Crystal	Symmetry	System	Functional	Remark	Result
Cu (copper)	Fm-3m	CTB on (111)	RPBE on r²SCAN geometries	not checked against measurements	fault energy per unit area 19.8 mJ/m²
intrinsic (111) stacking fault in compositionally disordered zinc-blende ZnSe0.75S0.25	-	neglecting segregation	PBEsol on r²SCAN geometries	the same calculation in r2SCAN missed its lab check	stacking fault energy 17.0 mJ/m²
InAs (indium monoarsenide)	F-43m	intrinsic stacking fault (ISF) on (111), at a hole carrier density n_h of 10×10^20 cm^-3	HSE06 on r²SCAN geometries	not checked against measurements; the cell has little or no gap	fault energy per unit area 25.6 mJ/m²
ZnO (zinc monoxide)	P63mc	(0001) I1 intrinsic stacking fault, ε_⊥ = −3% (tension positive), energies as enthalpies at the resulting constant normal stress	HSE06 on r²SCAN geometries	not checked against measurements	fault energy per unit area 53.3 mJ/m²
GaN (gallium mononitride)	P63mc	(0001) I1 intrinsic stacking fault, biaxially compressed by 2% in the plane	PBEsol on r²SCAN geometries	not checked against measurements	fault energy per unit area 18.6 mJ/m²
GaAs (gallium monoarsenide)	F-43m	laterally shifted antiphase boundary on (110), after a lateral shift from the ideal structure	HSE06 on r²SCAN geometries	not checked against measurements	fault energy per unit area 688 mJ/m²
Ru (elemental ruthenium)	P63/mmc	(0001) I1 intrinsic stacking fault	r²SCAN	not checked against measurements	fault energy per unit area 353 mJ/m²; unrelaxed fault energy 404 mJ/m²
PtCu3	Pm-3m	complex stacking fault (CSF) on (111), displacement vector 1/6[11-2]	PBEsol on r²SCAN geometries	the same calculation in r2SCAN missed its lab check	fault energy per unit area 120 mJ/m²
Ge (germanium)	Fd-3m	intrinsic stacking fault (ISF) on (111), ε_∥ = +2% (biaxial, in-plane, tension positive)	HSE06 on r²SCAN geometries	not checked against measurements; the cell has little or no gap	fault energy per unit area 87.3 mJ/m²
CdTe (cadmium(II) telluride)	F-43m	intrinsic stacking fault (ISF) on (111), at a hole carrier density n_h of 2×10^20 cm^-3	PBEsol on r²SCAN geometries	not checked against measurements	fault energy per unit area 12.0 mJ/m²
Si	Fd-3m	coherent twin boundary on (111), with 2×10²⁰ free holes per cm³	r²SCAN	not checked against measurements	fault energy per unit area 17.6 mJ/m²
InSb (indium monoantimonide)	F-43m	three-layer twin on (111), for the two interfaces together	LDA on r²SCAN geometries	not checked against measurements	fault energy per unit area 36.6 mJ/m²
BeSe (beryllium selenide)	F-43m	CTB on (111), rotation-type twin	r²SCAN	not checked against measurements	fault energy per unit area 17.6 mJ/m²; unrelaxed fault energy 18.5 mJ/m²
ZnS	F-43m	intrinsic stacking fault on (111), with 10×10²⁰ free electrons per cm³	r²SCAN	not checked against measurements	fault energy per unit area 21.2 mJ/m²
SiC (carborundum)	F-43m	CTB on (111), rotation-type twin	r²SCAN	not checked against measurements	fault energy per unit area -2.2 mJ/m²; unrelaxed fault energy -1.2 mJ/m²
BeO (beryllium monoxide)	P63mc	(0001) I1 intrinsic stacking fault, ε_∥ = +2% (biaxial, in-plane, tension positive)	PBEsol on r²SCAN geometries	not checked against measurements	fault energy per unit area 46.2 mJ/m²
deformation-type (intrinsic) stacking fault on (111) in a random fcc Al0.917Cu0.083 alloy	-	neglecting segregation	r²SCAN	this method missed its lab check	stacking fault energy 194 mJ/m²
AlN	P63mc	inversion domain boundary of the type IDB* on (10-10), with 2×10²⁰ free electrons per cm³	HSE06 on r²SCAN geometries	not checked against measurements; the cell has little or no gap	fault energy per unit area 241 mJ/m²
BAs (boron monoarsenide)	F-43m	intrinsic stacking fault (ISF) on (111), at a hole carrier density n_h of 2×10^20 cm^-3	r²SCAN	not checked against measurements	fault energy per unit area 56.2 mJ/m²
GaP (gallium monophosphide)	P63mc	(11-20) IDB*	LDA on r²SCAN geometries	not checked against measurements	fault energy per unit area 306 mJ/m²
BN (boron nitride)	F-43m	intrinsic stacking fault (ISF) on (111), at a hole carrier density n_h of 2×10^20 cm^-3	r²SCAN	not checked against measurements	fault energy per unit area 206 mJ/m²
Ag (metallic silver)	Fm-3m	CTB on (111), biaxially compressed by 2% in the plane	RPBE on r²SCAN geometries	not checked against measurements	fault energy per unit area 5.4 mJ/m²
AlP (aluminum monophosphide)	F-43m	CTB on (111), rotation-type twin	HSE06 on r²SCAN geometries	not checked against measurements	fault energy per unit area 7.7 mJ/m²
NiAl	Pm-3m	antiphase boundary on (110), with a shift of 1/2[1-11], after sliding sideways from the ideal structure, under 3% tensile strain along the plane's normal, counting the work against that constant stress	RPBE on r²SCAN geometries	the same calculation in r2SCAN missed its lab check	fault energy per unit area 365 mJ/m²